Relaxed structures from a DFT study of these cases:
- an N vacancy with added H near the interface of Si3N4 on Si(001)
- an N vacancy near the interface of Si3N4 on Si(001)

They can include metastable forms and reference structures, such as a clean host or a free molecule. Learned potentials proposed many of the starting structures, and made any amorphous part.

A periodic cell (H19N71Si163, charge +1, net moment 1 μB), relaxed in r2SCAN:
253
Lattice="11.5491 0 0 0 11.5491 0 0.5542 0.4135 28.1478" pbc="T T T"
N 6.85 3.534 0.021
Si 6.565 8.95 0.049
N 11.39 5.037 0.082
N 6.541 10.639 0.094
H 0.12 5.988 0.293
N 4.034 3.913 0.465
N 4.15 0.204 0.562
Si 9.699 0.464 0.777
Si 9.92 4.563 0.987
Si 9.72 8.475 0.971
Si 2.471 3.459 1.153
Si 5.638 3.793 1.22
Si 2.542 11.514 1.237
Si 2.813 7.725 1.324
Si 5.643 11.411 1.403
Si 5.209 7.831 1.544
Si 9.96 2.367 2.212
Si 2.123 5.666 2.345
Si 9.768 6.397 2.377
Si 5.882 5.806 2.509
Si 9.63 10.214 2.476
Si 5.988 1.911 2.576
Si 2.159 9.635 2.575
Si 2.261 1.799 2.706
Si 5.718 9.678 2.924
Si 8.031 2.16 3.723
Si 0.182 6.057 3.703
Si 0.193 2.144 3.786
Si 7.87 6.052 3.771
Si 0.096 9.885 3.767
Si 3.964 5.772 3.889
Si 7.825 9.851 3.949
Si 4.141 1.929 4.055
Si 3.84 9.735 4.215
Si 0.177 4.107 5.108
Si 7.925 4.079 5.115
Si 0.163 7.928 5.142
Si 0.16 0.223 5.196
Si 7.89 0.27 5.226
Si 7.85 7.889 5.24
Si 4.042 3.926 5.301
Si 3.946 7.702 5.317
Si 4.001 0.12 5.493
Si 9.823 4.059 6.516
Si 9.804 0.179 6.602
Si 2.058 4.031 6.563
Si 6.016 4.032 6.56
Si 2.018 7.848 6.613
Si 5.927 7.84 6.599
Si 9.805 7.859 6.553
Si 2.009 0.201 6.689
Si 6.008 0.186 6.684
Si 9.807 2.151 7.916
Si 9.808 5.949 7.935
Si 5.974 2.148 7.98
Si 2.035 2.153 7.986
Si 2.05 5.932 7.959
Si 5.965 5.932 7.958
Si 2.062 9.767 7.976
Si 5.967 9.756 7.974
Si 9.801 9.768 7.951
Si 4.006 2.155 9.295
Si 7.906 2.15 9.317
Si 11.682 2.15 9.348
Si 7.884 5.949 9.312
Si 11.706 5.932 9.338
Si 4.006 5.957 9.286
Si 7.88 9.739 9.339
Si 4.015 9.775 9.306
Si 11.71 9.744 9.352
Si 4.014 0.186 10.595
Si 7.888 0.183 10.602
Si 11.711 0.175 10.624
Si 3.998 4.071 10.681
Si 7.88 4.067 10.714
Si 11.711 4.06 10.742
Si 4.012 7.847 10.699
Si 7.869 7.82 10.74
Si 11.72 7.817 10.748
Si 5.947 0.221 11.922
Si 2.099 0.205 11.954
Si 5.916 4.086 12.044
Si 9.795 11.67 11.966
Si 2.108 4.08 12.093
Si 9.794 4.07 12.095
Si 2.114 7.831 12.119
Si 5.917 7.831 12.101
Si 9.791 7.786 12.113
Si 2.138 2.103 13.35
Si 5.884 2.125 13.311
Si 9.8 2.055 13.267
Si 2.073 9.856 13.326
Si 5.979 9.871 13.282
Si 9.796 9.761 13.361
Si 2.136 5.93 13.597
Si 5.884 5.914 13.56
Si 9.799 5.918 13.596
Si 7.851 2.007 14.535
Si 11.721 2.024 14.593
Si 4.044 10.019 14.57
Si 7.865 9.744 14.688
Si 11.714 9.784 14.716
Si 4.022 2.189 14.779
Si 7.81 5.844 14.928
Si 11.762 5.93 14.986
Si 4.024 5.927 15.105
Si 4.131 8.217 15.972
Si 7.852 11.717 15.952
Si 11.65 11.729 16.026
Si 4.021 0.281 16.118
Si 7.853 3.731 16.079
Si 11.69 3.796 16.093
Si 7.792 7.867 16.154
Si 11.857 7.983 16.247
Si 3.983 3.805 16.552
H 9.64 9.804 17.142
Si 9.698 0.677 17.302
Si 9.776 3.138 17.288
Si 9.767 8.314 17.309
Si 2.009 0.256 17.393
Si 2.376 8.689 17.398
Si 6.017 11.687 17.405
Si 5.923 8.522 17.458
Si 6.147 3.184 17.63
Si 1.792 3.323 17.707
N 6.07 10.117 18.199
N 2.161 10.268 18.263
N 6.236 1.538 18.486
N 1.638 1.664 18.485
N 2.78 7.455 18.581
N 5.676 7.352 18.729
H 6.396 6.637 18.78
N 9.77 3.957 18.9
N 6.618 4.299 18.943
N 1.291 4.558 18.916
H 6.823 10.086 18.898
H 11.593 7.247 18.959
N 3.999 5.096 19.447
Si 4.2 6.834 19.393
Si 9.982 11.168 19.421
N 11.202 9.915 19.457
Si 1.369 7.402 19.587
Si 9.89 8.722 19.611
Si 8.191 4.037 19.69
Si 11.302 4.244 19.753
Si 1.317 10.199 19.798
Si 0.836 1.393 20.066
N 8.813 10.079 20.13
Si 5.35 4.244 20.157
Si 2.413 4.973 20.189
N 10.74 0.848 20.291
Si 6.321 1.649 20.253
H 10.126 1.618 20.531
N 1.688 8.791 20.586
N 4.929 2.635 20.72
N 7.696 2.633 20.67
N 0.516 2.947 20.669
H 4.092 10.046 20.815
N 1.739 11.603 20.82
N 1.766 6.382 20.857
N 9.349 7.752 20.972
H 6.244 8.632 20.951
N 8.37 5.044 21.096
N 4.201 7.192 21.177
N 10.942 5.071 21.26
H 3.749 3.651 21.393
N 5.929 0.477 21.476
N 5.761 5.036 21.642
H 6.595 5.616 21.584
Si 2.643 7.791 21.553
Si 8.419 9.2 21.59
Si 9.592 6.147 21.677
N 6.7 9.145 21.705
N 3.079 4.364 21.753
N 4.047 10.129 21.834
Si 11.213 3.496 22.038
Si 8.248 3.587 22.018
Si 4.655 1.575 22.167
Si 4.373 5.805 22.215
Si 2.852 11.374 22.198
Si 5.745 10.463 22.259
N 9.749 2.779 22.369
H 11.614 8.764 22.502
H 11.044 11.589 22.776
Si 2.437 3.123 22.896
N 11.332 7.961 23.054
N 2.45 8.061 23.146
N 0.768 3.073 23.241
N 9.003 9.529 23.225
N 9.3 6.406 23.414
N 7.962 3.799 23.727
N 8.207 0.922 23.828
N 5.31 1.913 23.79
Si 9.84 8.072 23.836
N 2.194 10.843 23.792
N 10.923 11.526 23.788
Si 9.078 2.399 23.904
N 4.242 5.93 23.911
Si 1.125 7.42 23.936
N 6.072 10.748 23.966
N 1.385 5.769 24.069
Si 9.249 11.072 24.164
H 4.46 7.876 24.273
Si 6.557 0.824 24.402
N 3.075 3.531 24.389
Si 2.71 9.225 24.355
H 0.624 5.25 24.503
Si 8.397 5.323 24.486
N 4.331 8.774 24.726
Si 0.842 11.532 24.744
Si 2.841 5.212 24.764
Si 11.943 2.726 24.865
N 7.048 6.298 24.879
Si 5.518 5.609 25.028
N 10.244 2.5 25.081
Si 4.453 2.758 25.07
N 1.424 8.418 25.334
Si 5.586 9.736 25.292
N 1.307 1.485 25.511
N 10.112 8.389 25.556
N 5.238 4.104 25.774
N 8.821 10.831 25.837
N 11.929 4.077 25.905
N 9.109 4.888 26.016
N 6.562 0.985 26.143
N 11.926 10.706 26.118
N 3.913 1.722 26.327
Si 10.286 3.719 26.264
N 6.991 8.83 26.275
Si 11.676 9.033 26.262
Si 6.775 7.069 26.447
Si 8.831 9.222 26.353
N 2.817 5.332 26.491
N 4.739 10.569 26.488
N 5.207 6.481 26.568
Si 2.299 1.715 26.95
Si 5.031 0.614 26.992
H 4.055 10.013 26.985
Si 7.994 11.935 27.006
Si 4.448 5.033 27.075
Si 1.405 4.573 27.163
H 10.248 3.247 27.643
Si 8.581 5.085 27.693
N 7.797 6.588 27.691
Si 11.992 11.082 27.805
N 9.018 1.332 27.877
N 2.047 3.181 27.935
H 2.987 8.322 28.04
N 11.599 9.261 28.017
N 2.027 11.883 27.994
H 7.743 2.979 28.11
H 8.391 7.318 28.073
N 8.846 9.007 28.061

A periodic cell (H19N71Si163, charge +1, net moment 1 μB), relaxed in r2SCAN:
253
Lattice="11.5491 0 0 0 11.5491 0 0.5542 0.4135 28.1478" pbc="T T T"
N 6.844 3.528 0.009
Si 6.567 8.946 0.046
N 11.382 5.018 0.069
N 6.548 10.637 0.093
H 0.098 5.977 0.262
N 4.03 3.909 0.464
N 4.156 0.192 0.566
Si 9.703 0.447 0.778
Si 9.918 4.543 0.986
Si 9.717 8.454 0.974
Si 2.474 3.45 1.161
Si 5.637 3.788 1.214
Si 2.815 7.719 1.324
Si 2.553 11.498 1.25
Si 5.651 11.406 1.405
Si 5.212 7.826 1.542
Si 9.966 2.352 2.213
Si 2.124 5.662 2.346
Si 9.765 6.38 2.376
Si 5.883 5.8 2.506
Si 9.631 10.2 2.476
Si 5.993 1.908 2.575
Si 2.166 9.623 2.586
Si 2.267 1.79 2.712
Si 5.725 9.671 2.923
Si 8.035 2.155 3.724
Si 0.182 6.051 3.702
Si 0.198 2.139 3.789
Si 7.869 6.044 3.772
Si 0.098 9.881 3.768
Si 3.966 5.767 3.888
Si 7.829 9.844 3.952
Si 4.148 1.925 4.058
Si 3.849 9.729 4.22
Si 0.18 4.103 5.109
Si 7.929 4.074 5.116
Si 0.164 7.923 5.142
Si 0.163 0.219 5.198
Si 7.893 0.266 5.227
Si 7.853 7.883 5.241
Si 4.047 3.923 5.303
Si 3.951 7.696 5.32
Si 4.006 0.117 5.495
Si 9.827 4.058 6.517
Si 9.807 0.178 6.604
Si 2.061 4.03 6.563
Si 6.02 4.031 6.561
Si 2.02 7.846 6.613
Si 5.931 7.837 6.601
Si 9.808 7.858 6.555
Si 2.013 0.201 6.69
Si 6.013 0.185 6.687
Si 9.811 2.151 7.917
Si 9.812 5.949 7.938
Si 5.977 2.148 7.981
Si 2.038 2.153 7.987
Si 2.053 5.932 7.96
Si 5.969 5.931 7.961
Si 2.065 9.767 7.977
Si 5.97 9.755 7.976
Si 9.803 9.768 7.953
Si 4.008 2.159 9.296
Si 7.91 2.155 9.318
Si 11.685 2.154 9.35
Si 11.709 5.934 9.34
Si 4.008 5.96 9.287
Si 7.888 5.952 9.314
Si 7.883 9.742 9.342
Si 4.017 9.778 9.308
Si 11.713 9.747 9.354
Si 4.016 0.19 10.596
Si 7.89 0.188 10.602
Si 11.712 0.18 10.627
Si 4 4.075 10.683
Si 7.882 4.072 10.717
Si 11.713 4.063 10.744
Si 7.872 7.824 10.742
Si 11.723 7.82 10.749
Si 4.014 7.85 10.7
Si 5.95 0.229 11.921
Si 2.1 0.213 11.956
Si 5.918 4.093 12.045
Si 9.795 11.68 11.969
Si 2.11 4.086 12.095
Si 9.796 4.077 12.097
Si 2.117 7.837 12.121
Si 5.919 7.837 12.102
Si 9.793 7.792 12.114
Si 5.884 2.133 13.312
Si 9.797 2.065 13.274
Si 2.077 9.865 13.326
Si 5.983 9.879 13.279
Si 2.139 2.111 13.352
Si 9.798 9.769 13.359
Si 2.139 5.937 13.6
Si 5.885 5.922 13.562
Si 9.8 5.926 13.599
Si 7.847 2.02 14.543
Si 11.72 2.041 14.595
Si 4.05 10.03 14.567
Si 7.868 9.75 14.685
Si 11.716 9.799 14.713
Si 4.024 2.201 14.781
Si 7.811 5.851 14.931
Si 11.762 5.944 14.988
Si 4.026 5.935 15.109
Si 7.85 11.722 15.949
Si 4.139 8.228 15.967
Si 11.65 11.745 16.025
Si 4.027 0.292 16.118
Si 7.84 3.743 16.092
Si 11.69 3.813 16.097
Si 7.791 7.876 16.155
Si 11.862 8.002 16.244
Si 3.988 3.815 16.559
H 9.637 9.82 17.139
Si 9.695 0.694 17.297
Si 9.77 3.158 17.287
Si 9.768 8.33 17.303
Si 2.011 0.275 17.387
Si 2.387 8.713 17.392
Si 6.023 11.69 17.409
Si 5.923 8.522 17.465
Si 6.141 3.191 17.657
Si 1.8 3.352 17.708
N 6.068 10.118 18.201
N 2.157 10.291 18.262
N 6.255 1.535 18.487
N 1.642 1.684 18.478
N 2.79 7.48 18.567
N 5.675 7.349 18.73
H 6.381 6.618 18.767
N 9.758 3.98 18.901
N 1.3 4.573 18.92
H 11.593 7.296 18.922
H 6.809 10.089 18.911
N 6.584 4.29 18.981
N 3.98 5.1 19.431
Si 4.196 6.831 19.397
Si 9.976 11.188 19.416
N 11.195 9.937 19.464
Si 1.37 7.43 19.553
Si 9.885 8.74 19.606
Si 8.166 4.044 19.698
Si 11.304 4.276 19.72
Si 1.312 10.215 19.795
Si 0.834 1.417 20.042
N 8.808 10.1 20.13
Si 5.275 4.223 20.204
Si 2.425 4.97 20.238
N 10.735 0.881 20.274
Si 6.326 1.651 20.26
H 10.116 1.664 20.454
N 1.694 8.812 20.581
N 4.934 2.61 20.7
N 7.722 2.623 20.684
N 0.509 2.974 20.66
N 1.732 6.408 20.818
H 4.088 10.01 20.826
N 1.718 11.624 20.83
N 9.336 7.77 20.968
H 6.224 8.614 20.991
N 8.366 5.052 21.102
N 10.943 5.113 21.247
N 4.189 7.173 21.176
N 5.921 0.489 21.494
Si 2.63 7.771 21.534
H 6.518 5.666 21.563
Si 8.409 9.218 21.583
N 5.742 5.021 21.671
Si 9.568 6.171 21.673
N 6.694 9.159 21.712
N 3.032 4.496 21.813
N 4.046 10.129 21.841
Si 8.24 3.6 22.022
Si 11.206 3.572 21.997
Si 4.629 1.634 22.152
Si 4.301 5.739 22.212
Si 2.846 11.354 22.195
Si 5.741 10.482 22.263
N 9.78 2.829 22.39
H 11.611 8.73 22.453
H 0.631 1.909 22.836
Si 2.654 3.169 22.786
H 11.092 11.385 22.785
N 11.32 7.959 23.043
N 2.436 8.03 23.134
N 0.836 2.867 23.163
N 9.01 9.545 23.218
N 9.287 6.415 23.413
N 7.966 3.794 23.737
N 8.217 0.935 23.831
N 5.3 1.919 23.796
Si 9.834 8.08 23.83
N 2.185 10.811 23.79
N 10.943 11.52 23.785
Si 9.089 2.409 23.906
N 4.219 5.926 23.923
Si 1.107 7.397 23.919
N 6.075 10.755 23.972
N 1.326 5.739 24.083
Si 9.247 11.078 24.163
H 4.47 7.866 24.26
Si 2.708 9.188 24.343
Si 6.553 0.835 24.398
N 3.042 3.515 24.39
Si 8.391 5.324 24.485
H 0.591 5.285 24.629
N 4.334 8.764 24.713
Si 2.819 5.204 24.751
Si 0.856 11.484 24.765
Si 11.991 2.693 24.904
N 7.039 6.286 24.884
Si 5.499 5.609 25.024
N 10.284 2.49 25.062
Si 4.44 2.758 25.077
N 1.416 8.388 25.326
Si 5.583 9.733 25.286
N 1.324 1.44 25.529
N 10.109 8.381 25.552
N 5.228 4.102 25.776
N 8.824 10.828 25.834
N 11.954 4.059 25.892
N 9.123 4.876 26.009
N 6.568 0.985 26.144
N 11.933 10.674 26.136
N 3.918 1.717 26.34
Si 10.299 3.708 26.253
N 6.991 8.825 26.273
Si 11.677 9.002 26.268
Si 8.829 9.217 26.35
Si 6.769 7.061 26.447
N 2.81 5.322 26.485
N 4.741 10.564 26.487
N 5.201 6.481 26.574
Si 5.04 0.607 26.995
Si 2.313 1.691 26.973
H 4.059 10.008 26.988
Si 7.999 11.933 27.003
Si 4.443 5.031 27.073
Si 1.419 4.559 27.17
H 10.283 3.234 27.63
Si 8.583 5.074 27.688
N 7.805 6.579 27.682
Si 12 11.052 27.823
N 9.034 1.326 27.866
N 2.045 3.164 27.943
H 2.988 8.323 28.041
N 11.604 9.229 28.026
N 2.034 11.86 28.009
H 7.735 2.972 28.1
H 8.396 7.31 28.067
N 8.848 9.001 28.058

A periodic cell (H19N71Si163, charge +1, net moment 1 μB), relaxed in r2SCAN:
253
Lattice="11.5491 0 0 0 11.5491 0 0.5542 0.4135 28.1478" pbc="T T T"
N 6.878 3.545 0.033
Si 6.568 8.955 0.022
N 11.424 5.038 0.136
N 6.553 10.645 0.092
H 0.141 5.998 0.319
N 4.155 0.223 0.546
N 4.056 3.892 0.468
Si 9.71 0.467 0.765
Si 9.73 8.496 0.944
Si 9.928 4.58 0.992
Si 2.495 3.442 1.147
Si 5.656 3.794 1.22
Si 2.549 11.525 1.213
Si 2.822 7.726 1.32
Si 5.646 11.418 1.382
Si 5.22 7.84 1.533
Si 9.962 2.373 2.217
Si 2.142 5.665 2.347
Si 9.777 6.42 2.385
Si 5.889 5.816 2.505
Si 9.642 10.215 2.48
Si 6 1.911 2.576
Si 2.166 9.64 2.566
Si 2.27 1.797 2.712
Si 5.72 9.685 2.915
Si 8.039 2.164 3.728
Si 0.196 6.059 3.698
Si 0.202 2.148 3.784
Si 7.878 6.063 3.769
Si 0.104 9.891 3.762
Si 3.977 5.778 3.892
Si 7.826 9.863 3.942
Si 4.152 1.931 4.054
Si 3.843 9.748 4.208
Si 0.184 4.113 5.112
Si 7.932 4.088 5.115
Si 0.172 7.933 5.144
Si 0.167 0.229 5.198
Si 7.899 0.276 5.23
Si 7.855 7.9 5.241
Si 4.051 3.93 5.304
Si 3.958 7.71 5.318
Si 4.01 0.124 5.497
Si 9.831 4.064 6.517
Si 9.812 0.184 6.604
Si 2.067 4.036 6.565
Si 6.026 4.038 6.561
Si 2.026 7.86 6.613
Si 5.935 7.852 6.602
Si 9.811 7.87 6.551
Si 2.016 0.21 6.69
Si 6.017 0.191 6.687
Si 9.814 2.156 7.919
Si 9.814 5.958 7.936
Si 2.042 2.159 7.989
Si 5.981 2.153 7.981
Si 2.059 5.94 7.96
Si 5.97 5.939 7.96
Si 2.07 9.778 7.98
Si 5.974 9.765 7.981
Si 9.809 9.777 7.955
Si 4.014 2.164 9.296
Si 7.913 2.158 9.318
Si 11.688 2.158 9.35
Si 11.712 5.942 9.337
Si 4.013 5.967 9.288
Si 7.891 5.959 9.314
Si 7.888 9.747 9.344
Si 4.021 9.782 9.311
Si 11.715 9.752 9.356
Si 4.019 0.195 10.597
Si 7.893 0.191 10.605
Si 11.716 0.185 10.629
Si 4.004 4.077 10.682
Si 7.883 4.073 10.715
Si 11.717 4.067 10.741
Si 7.875 7.828 10.743
Si 11.729 7.826 10.75
Si 4.018 7.855 10.703
Si 5.951 0.23 11.925
Si 2.104 0.215 11.957
Si 5.922 4.094 12.046
Si 9.798 11.682 11.973
Si 2.113 4.088 12.094
Si 9.798 4.079 12.096
Si 2.121 7.837 12.124
Si 5.922 7.836 12.105
Si 9.799 7.792 12.115
Si 5.885 2.132 13.314
Si 9.798 2.067 13.277
Si 2.08 9.866 13.325
Si 5.988 9.877 13.281
Si 2.139 2.113 13.351
Si 9.805 9.77 13.359
Si 2.141 5.935 13.6
Si 5.888 5.92 13.564
Si 9.804 5.924 13.598
Si 7.845 2.017 14.552
Si 11.724 2.043 14.602
Si 4.052 10.025 14.573
Si 7.873 9.743 14.689
Si 11.723 9.8 14.717
Si 4.022 2.204 14.784
Si 7.815 5.845 14.934
Si 11.767 5.937 14.991
Si 4.027 5.924 15.112
Si 4.145 8.214 15.961
Si 7.868 11.713 15.952
Si 11.653 11.748 16.028
Si 4.029 0.291 16.114
Si 7.836 3.739 16.099
Si 11.685 3.811 16.109
Si 7.804 7.868 16.157
Si 0.321 7.999 16.239
Si 3.974 3.806 16.573
H 9.644 9.819 17.117
Si 9.707 0.692 17.315
Si 9.764 3.154 17.3
Si 9.782 8.333 17.305
Si 2.016 0.275 17.403
Si 2.4 8.698 17.394
Si 6.028 11.672 17.406
Si 5.925 8.496 17.467
Si 6.131 3.183 17.663
Si 1.782 3.342 17.738
N 6.071 10.097 18.188
N 2.171 10.279 18.243
N 6.26 1.518 18.471
N 1.633 1.676 18.493
N 2.792 7.449 18.552
N 5.665 7.308 18.709
H 6.378 6.584 18.763
N 9.742 3.965 18.904
N 1.277 4.557 18.936
H 11.602 7.308 18.909
H 6.78 10.069 18.93
N 6.551 4.267 18.991
N 3.961 5.053 19.435
Si 4.191 6.786 19.397
Si 10.004 11.184 19.443
N 11.226 9.936 19.452
Si 1.376 7.425 19.552
Si 9.918 8.738 19.608
Si 8.147 4.039 19.7
Si 11.286 4.25 19.758
Si 1.348 10.219 19.801
Si 0.86 1.409 20.104
N 8.834 10.089 20.132
Si 6.356 1.615 20.248
Si 5.241 4.16 20.237
N 10.762 0.856 20.317
Si 2.404 4.958 20.26
H 10.148 1.613 20.601
N 1.728 8.806 20.561
N 4.929 2.527 20.724
N 7.705 2.623 20.672
N 0.509 2.966 20.704
N 1.717 6.407 20.82
H 4.109 9.834 20.842
N 1.784 11.613 20.814
N 9.368 7.758 20.956
H 6.245 8.486 21.045
N 8.337 5.054 21.098
N 10.91 5.09 21.246
N 4.191 7.144 21.166
N 6.043 0.406 21.458
Si 2.64 7.764 21.536
H 6.511 5.606 21.555
Si 8.437 9.191 21.578
N 5.723 4.978 21.683
Si 9.568 6.153 21.662
N 6.732 9.078 21.715
N 3.036 4.507 21.82
N 4.096 10.057 21.837
Si 8.217 3.596 22.022
Si 4.729 1.456 22.118
Si 11.172 3.539 22.052
Si 4.292 5.718 22.223
Si 5.784 10.41 22.237
Si 2.964 11.367 22.168
H 2.656 2.066 22.266
N 9.723 2.789 22.369
H 11.621 8.768 22.488
H 11.052 11.602 22.754
Si 2.348 3.364 22.857
N 11.338 7.976 23.053
N 2.449 8.06 23.13
N 9.017 9.544 23.214
N 0.696 3.255 23.292
N 9.29 6.423 23.403
N 7.953 3.813 23.738
N 8.21 0.932 23.83
N 5.306 1.903 23.757
Si 9.845 8.083 23.823
N 2.229 10.862 23.771
N 10.937 11.548 23.768
Si 9.07 2.415 23.907
N 4.235 5.956 23.934
Si 1.13 7.443 23.94
N 6.087 10.736 23.954
Si 9.262 11.088 24.146
N 1.367 5.809 24.163
H 4.456 7.869 24.278
Si 2.724 9.242 24.319
Si 6.554 0.822 24.38
N 3.05 3.558 24.376
Si 8.392 5.342 24.478
H 0.603 5.294 24.59
N 4.331 8.769 24.732
Si 0.868 11.552 24.709
Si 2.846 5.236 24.791
Si 11.929 2.765 24.871
N 7.045 6.312 24.884
Si 4.433 2.769 25.014
Si 5.515 5.615 25.02
N 10.228 2.508 25.097
N 1.437 8.459 25.322
Si 5.584 9.738 25.277
N 1.304 1.512 25.488
N 10.121 8.398 25.548
N 5.238 4.096 25.755
N 8.834 10.84 25.829
N 11.908 4.07 25.975
N 9.11 4.918 26.014
N 6.568 0.986 26.13
N 11.928 10.738 26.095
Si 11.686 9.062 26.233
N 3.914 1.732 26.296
Si 10.26 3.724 26.275
N 6.997 8.835 26.283
Si 8.84 9.23 26.338
Si 6.776 7.068 26.449
N 2.827 5.324 26.525
N 4.755 10.576 26.487
N 5.219 6.466 26.589
Si 2.304 1.729 26.918
H 4.026 10.039 26.939
Si 5.031 0.631 26.963
Si 7.998 11.939 26.986
Si 4.464 5.01 27.069
Si 1.415 4.573 27.191
H 10.144 3.264 27.657
Si 8.593 5.108 27.688
N 7.796 6.603 27.708
Si 12.001 11.098 27.777
N 9.015 1.324 27.888
N 2.062 3.173 27.95
H 2.986 8.316 28.038
N 11.608 9.286 27.998
N 2.033 11.897 27.977
H 7.763 2.989 28.104
H 8.405 7.335 28.064
N 8.855 9.02 28.053
